Task: estimate the GGA-PBEsol result for Al2Zn3Ge3N8 (Cmm2) (+2.25% biaxial (001) strain at constant perpendicular cell length).
Answer: mean distance to the nearest neighbour 1.884 Å, shortest distance from Al to its first shell of neighbours 1.818 Å and longest distance from Al to its first shell of neighbours 2.035 Å